Q: What does r2SCAN-D4//PBE0-D3(BJ) give for the gas-phase reaction Ir(hfac)3 → Ir(hfac)2 + hfac (hfac: hexafluoroacetylacetonato) (remark: not checked against measurements)?
A: The bond dissociation enthalpy at 298 K is 342.4 kJ/mol.

Task: estimate the PBE0-D3(BJ) result for the gas-phase reaction InMe(NH2)2 → In(NH2)2 + Me (remark: not checked against measurements).
Answer: bond dissociation enthalpy at 298 K 257.4 kJ/mol and reaction entropy at 298 K and 1 bar 145 J/(mol K)

Task: estimate the PBE0-D3(BJ) result for the gas-phase reaction Ge(OSiMe3)4 → Ge(OSiMe3)3 + OSiMe3 (remark: not checked against measurements).
Answer: bond dissociation enthalpy at 298 K 452.7 kJ/mol and reaction entropy at 298 K and 1 bar 204 J/(mol K)

Q: What does CCSD(T)//PBE0-D3(BJ) give for the gas-phase reaction MoO2Cl2(SMe2) → MoO2Cl2 + Me2S?
A: The bond dissociation enthalpy at 298 K is 58.8 kJ/mol.

Task: estimate the r2SCAN-D4//PBE0-D3(BJ) result for the gas-phase reaction ZrMe(NMe2)3 → ZrMe(NMe2)2 + NMe2 (remark: not checked against measurements).
Answer: bond dissociation enthalpy at 298 K 350.9 kJ/mol

Task: estimate the PBE0-D3(BJ) result for the gas-phase reaction ReCp(CO)2(PEt3) → ReCp(CO)2 + PEt3 (remark: not checked against measurements).
Answer: bond dissociation enthalpy at 298 K 311.3 kJ/mol and reaction entropy at 298 K and 1 bar 202 J/(mol K)

Task: estimate the PBE0-D3(BJ) result for the gas-phase reaction Ti(NMe2)3(OAc) → Ti(NMe2)3 + OAc (remark: not checked against measurements).
Answer: bond dissociation enthalpy at 298 K 456.9 kJ/mol and reaction entropy at 298 K and 1 bar 192 J/(mol K)

Task: estimate the r2SCAN-D4//PBE0-D3(BJ) result for the gas-phase reaction ReCp(CO)2(N2) → ReCp(CO)2 + N2 (remark: not checked against measurements).
Answer: bond dissociation enthalpy at 298 K 172.6 kJ/mol

Task: estimate the ωB97M(2)//PBE0-D3(BJ) result for the gas-phase reaction BiH2(OiPr) → BiH2 + OiPr (remark: not checked against measurements).
Answer: bond dissociation enthalpy at 298 K 240.9 kJ/mol

Task: estimate the r2SCAN-D4//PBE0-D3(BJ) result for the gas-phase reaction Cr(CO)5(NH3) → Cr(CO)5 + NH3 (remark: this method missed its lab check).
Answer: bond dissociation enthalpy at 298 K 124.5 kJ/mol

Task: estimate the r2SCAN-D4//PBE0-D3(BJ) result for the gas-phase reaction GaMe2Br → GaMeBr + Me (remark: not checked against measurements).
Answer: bond dissociation enthalpy at 298 K 285.6 kJ/mol

Task: estimate the r2SCAN-D4//PBE0-D3(BJ) result for the gas-phase reaction TiCl3(Me-amd) → TiCl3 + Me-amd (Me-amd: N,N'-dimethylacetamidinato) (remark: not checked against measurements).
Answer: bond dissociation enthalpy at 298 K 348.9 kJ/mol

Task: estimate the PBE0-D3(BJ) result for the gas-phase reaction VCl3(NEt2) → VCl3 + NEt2 (remark: not checked against measurements).
Answer: bond dissociation enthalpy at 298 K 256.2 kJ/mol and reaction entropy at 298 K and 1 bar 186 J/(mol K)

Task: estimate the ωB97M(2)//PBE0-D3(BJ) result for the gas-phase reaction BCl(NMe2)2 → B(NMe2)2 + Cl (remark: not checked against measurements).
Answer: bond dissociation enthalpy at 298 K 511.2 kJ/mol

Task: estimate the PBE0-D3(BJ) result for the gas-phase reaction GeH3Me → GeH3 + Me.
Answer: bond dissociation enthalpy at 298 K 319.9 kJ/mol and reaction entropy at 298 K and 1 bar 155 J/(mol K)

Q: What does ωB97M-V//PBE0-D3(BJ) give for the gas-phase reaction AlH3(OMe2) → AlH3 + Me2O (remark: this method missed its lab check)?
A: The bond dissociation enthalpy at 298 K is 97.5 kJ/mol, the Gibbs energy of reaction at 298 K and 1 bar is 58 kJ/mol, the Gibbs energy of reaction at 500 K and 1 bar is 31 kJ/mol and the Gibbs energy of reaction at 700 K and 1 bar is 5 kJ/mol.

Task: estimate the PBE0-D3(BJ) result for the gas-phase reaction BiH2(OSiMe3) → BiH2 + OSiMe3 (remark: not checked against measurements).
Answer: bond dissociation enthalpy at 298 K 283.9 kJ/mol and reaction entropy at 298 K and 1 bar 162 J/(mol K)

Q: What does PBE0-D3(BJ) give for the gas-phase reaction Rh(CO)4 → Rh(CO)3 + CO (remark: not checked against measurements)?
A: The bond dissociation enthalpy at 298 K is 103.8 kJ/mol and the reaction entropy at 298 K and 1 bar is 161 J/(mol K).

Task: estimate the ωB97M-V//PBE0-D3(BJ) in PySCF result for the gas-phase reaction Al(SMe)3 → Al(SMe)2 + SMe (remark: not checked against measurements).
Answer: bond dissociation enthalpy at 298 K 374.0 kJ/mol

Q: What does PBE0-D3(BJ) give for the gas-phase reaction ReO3(NEt2) → ReO3 + NEt2 (remark: not checked against measurements)?
A: The bond dissociation enthalpy at 298 K is 349.9 kJ/mol and the reaction entropy at 298 K and 1 bar is 185 J/(mol K).

Task: estimate the ωB97M-V//PBE0-D3(BJ) result for the gas-phase reaction Mn(OAc)2 → Mn(OAc) + OAc (remark: not checked against measurements; the functionals disagree widely).
Answer: bond dissociation enthalpy at 298 K 483.3 kJ/mol, Gibbs energy of reaction at 298 K and 1 bar 426 kJ/mol, Gibbs energy of reaction at 500 K and 1 bar 385 kJ/mol and Gibbs energy of reaction at 700 K and 1 bar 344 kJ/mol

Task: estimate the ωB97M-V//PBE0-D3(BJ) result for the gas-phase reaction WEt6 → WEt5 + Et.
Answer: bond dissociation enthalpy at 298 K 130.7 kJ/mol, Gibbs energy of reaction at 298 K and 1 bar 58 kJ/mol, Gibbs energy of reaction at 500 K and 1 bar 11 kJ/mol and Gibbs energy of reaction at 700 K and 1 bar -35 kJ/mol

Task: estimate the CCSD(T)//PBE0-D3(BJ) result for the gas-phase reaction SnCl3(OSiH3) → SnCl3 + OSiH3 (remark: not checked against measurements).
Answer: bond dissociation enthalpy at 298 K 383.2 kJ/mol

Q: What does ωB97M-V//PBE0-D3(BJ) give for the gas-phase reaction Si(NMe2)3 → Si(NMe2)2 + NMe2 (remark: not checked against measurements)?
A: The bond dissociation enthalpy at 298 K is 182.8 kJ/mol, the Gibbs energy of reaction at 298 K and 1 bar is 134 kJ/mol, the Gibbs energy of reaction at 500 K and 1 bar is 99 kJ/mol and the Gibbs energy of reaction at 700 K and 1 bar is 64 kJ/mol.